Computed values

compound & space group & method & remark & result \\
\hline
monoclinic Cu4HgP2 & C2/m & DFT-PBEsol & - & theoretical density 7.213 g/cm^3; nearest-neighbor distance averaged over all atoms 2.337 Å; mean bond length at the Hg site for 14-fold coordination 3.618 Å \\
trigonal CoLi9Mg2O3 & P-3m1 & DFT-r2SCAN & - & theoretical density 1.860 g/cm^3; nearest-neighbor distance averaged over all atoms 2.148 Å; lattice constant a 5.753 Å; unit cell dimension c 6.791 Å; mean bond length at the Mg site for 12-fold coordination 2.892 Å; mean bond length at the Co site for 12-fold coordination 2.766 Å \\
triclinic C3GeSiSn & P1 & DFT-r2SCAN & - & theoretical density 5.449 g/cm^3; nearest-neighbor distance averaged over all atoms 1.821 Å; lattice constant a 5.682 Å; b lattice parameter 5.698 Å; unit cell dimension c 5.865 Å; mean bond length at the Si site for 2-fold coordination 1.917 Å \\
monoclinic Al3Ge2SiSr3Zn6 & C2 & DFT-r2SCAN & - & theoretical density 5.053 g/cm^3; nearest-neighbor distance averaged over all atoms 2.688 Å; lattice constant a 5.988 Å; b lattice parameter 11.10 Å; unit cell dimension c 9.426 Å; angle between the a and c axes of the conventional cell 107.5 deg \\
CoNi5Ga2 & I4/mmm & DFT-PBEsol & - & theoretical density 9.278 g/cm^3; nearest-neighbor distance averaged over all atoms 2.493 Å; lattice constant a 4.986 Å; unit cell dimension c 7.083 Å; mean bond length at the Co site for 12-fold coordination 2.497 Å; mean bond length at the Ni site for 12-fold coordination 2.497 Å \\
In6AlGaSb8 & Amm2 & DFT-r2SCAN & - & theoretical density 5.437 g/cm^3; nearest-neighbor distance averaged over all atoms 2.737 Å; lattice constant a 9.137 Å; b lattice parameter 9.131 Å; unit cell dimension c 12.88 Å; mean bond length at the Ga site for 4-fold coordination 2.676 Å \\
monoclinic Ba2SSe3Zn2 & Pm & DFT-PBEsol & - & theoretical density 4.232 g/cm^3; nearest-neighbor distance averaged over all atoms 2.603 Å; lattice constant a 7.073 Å; b lattice parameter 5.248 Å; unit cell dimension c 7.136 Å; angle between the a and c axes of the conventional cell 92.61 deg \\
Pb6STe2Se3 & C2/m & DFT-HSE06 & - & theoretical density 8.020 g/cm^3; nearest-neighbor distance averaged over all atoms 3.072 Å; lattice constant a 22.96 Å; b lattice parameter 4.418 Å; unit cell dimension c 7.649 Å; angle between the a and c axes of the conventional cell 109.4 deg \\
orthorhombic Ba2N3PTi2 & Imma & DFT-r2SCAN & - & theoretical density 5.050 g/cm^3; nearest-neighbor distance averaged over all atoms 2.261 Å; lattice constant a 5.823 Å; b lattice parameter 5.849 Å; unit cell dimension c 17.12 Å; avg. NN distance (N) 1.996 Å \\
tetragonal CdPt10SbSi2 & I4/mmm & DFT-r2SCAN & - & theoretical density 16.69 g/cm^3; nearest-neighbor distance averaged over all atoms 2.548 Å; lattice constant a 5.598 Å; unit cell dimension c 14.23 Å; mean bond length at the Cd site for 12-fold coordination 2.866 Å; mean bond length at the Sb site for 12-fold coordination 2.864 Å \\
rhombohedral CuIrNi3Ta & R3m & DFT-r2SCAN & - & theoretical density 14.05 g/cm^3; nearest-neighbor distance averaged over all atoms 2.462 Å; lattice constant a 4.684 Å; unit cell dimension c 11.44 Å; mean bond length at the Cu site for 6-fold coordination 2.337 Å; mean bond length at the Ni site for 6-fold coordination 2.340 Å \\
monoclinic CdHgMgS4Zn & Pm & DFT-HSE06 & - & theoretical density 4.705 g/cm^3; nearest-neighbor distance averaged over all atoms 2.443 Å; lattice constant a 7.035 Å; b lattice parameter 4.039 Å; unit cell dimension c 13.41 Å; angle between the a and c axes of the conventional cell 100.3 deg \\
monoclinic Br2ClRbTl2 & Cm & DFT-HSE06 & - & theoretical density 4.992 g/cm^3; nearest-neighbor distance averaged over all atoms 3.326 Å; lattice constant a 24.74 Å; b lattice parameter 4.768 Å; unit cell dimension c 8.251 Å; angle between the a and c axes of the conventional cell 109.5 deg \\
rhombohedral Bi2O6PbSn & R3 & DFT-r2SCAN & - & theoretical density 8.860 g/cm^3; nearest-neighbor distance averaged over all atoms 2.179 Å; lattice constant a 6.036 Å; unit cell dimension c 14.97 Å; mean bond length at the Bi site for 6-fold coordination 2.404 Å \\
Ru6CuIr2Co6 & Cm & DFT-PBEsol & not the ground state & theoretical density 12.75 g/cm^3; nearest-neighbor distance averaged over all atoms 2.524 Å; lattice constant a 4.499 Å; b lattice parameter 7.789 Å; unit cell dimension c 10.57 Å; angle between the a and c axes of the conventional cell 98.13 deg \\
orthorhombic AlFe12Ga3 & Imm2 & DFT-PBEsol & - & theoretical density 8.126 g/cm^3; nearest-neighbor distance averaged over all atoms 2.470 Å; lattice constant a 5.098 Å; b lattice parameter 8.231 Å; unit cell dimension c 8.827 Å; mean bond length at the Ga site for 12-fold coordination 2.557 Å \\
monoclinic Cd2S2Se3TeZn4 & Cm & DFT-HSE06 & - & theoretical density 5.099 g/cm^3; nearest-neighbor distance averaged over all atoms 2.448 Å; lattice constant a 21.42 Å; b lattice parameter 4.128 Å; unit cell dimension c 7.146 Å; angle between the a and c axes of the conventional cell 109.5 deg \\
monoclinic Al4Ca2LaSi4Y & C2/m & DFT-r2SCAN & - & theoretical density 3.319 g/cm^3; nearest-neighbor distance averaged over all atoms 2.673 Å; lattice constant a 18.90 Å; b lattice parameter 4.177 Å; unit cell dimension c 7.251 Å; angle between the a and c axes of the conventional cell 112.6 deg \\
monoclinic Al3InN8Si2Zn2 & C2 & DFT-HSE06 & - & theoretical density 4.718 g/cm^3; nearest-neighbor distance averaged over all atoms 1.830 Å; lattice constant a 6.355 Å; b lattice parameter 8.611 Å; unit cell dimension c 6.364 Å; angle between the a and c axes of the conventional cell 90.03 deg \\
triclinic AsIn5Sb2SnTe & P1 & DFT-r2SCAN & - & theoretical density 5.510 g/cm^3; nearest-neighbor distance averaged over all atoms 2.750 Å; lattice constant a 6.503 Å; b lattice parameter 7.952 Å; unit cell dimension c 7.954 Å; mean bond length at the Sb site for 4-fold coordination 2.842 Å \\
orthorhombic BaGe2O7Zn2 & Cmcm & DFT-r2SCAN & - & theoretical density 4.790 g/cm^3; nearest-neighbor distance averaged over all atoms 1.858 Å; lattice constant a 13.27 Å; b lattice parameter 8.201 Å; unit cell dimension c 6.695 Å; mean bond length at the Ge site for 4-fold coordination 1.762 Å \\
orthorhombic CaO4SnSr & Cmcm & DFT-HSE06 & - & theoretical density 5.152 g/cm^3; nearest-neighbor distance averaged over all atoms 2.104 Å; lattice constant a 5.704 Å; b lattice parameter 12.30 Å; unit cell dimension c 5.704 Å; avg. NN distance (Sr) 2.335 Å \\
tetragonal O8Sn5Zn3 & P4mm & r²SCAN+rVV10 & - & theoretical density 5.838 g/cm^3; nearest-neighbor distance averaged over all atoms 2.060 Å; lattice constant a 5.439 Å; unit cell dimension c 8.822 Å; mean bond length at the Zn site for 4-fold coordination 1.987 Å \\
In3AlP2As2 & Fmm2 & DFT-HSE06 & - & theoretical density 4.751 g/cm^3; nearest-neighbor distance averaged over all atoms 2.473 Å; lattice constant a 8.310 Å; b lattice parameter 8.338 Å; unit cell dimension c 11.77 Å; mean bond length at the In site for 4-fold coordination 2.593 Å \\